- Cs2KAc3Te6 in C2/m: WC (remark: doubtful: it includes the strain energy of another functional's geometry) mixing energy relative to CsAcTe$_{2}$ and KAcTe$_{2}$ in the R-3m structure 8.225 meV per atom